orthorhombic Ba<sub>5</sub>SrTiO<sub>8</sub> (space group Immm, no. 71) | OFR2 (remark: doubtful: it includes the strain energy of another functional's geometry) | mixing enthalpy with respect to Fm-3m Sr<sub>6</sub>TiO<sub>8</sub> and Fm-3m Ba<sub>6</sub>TiO<sub>8</sub>: 10.24 meV/atom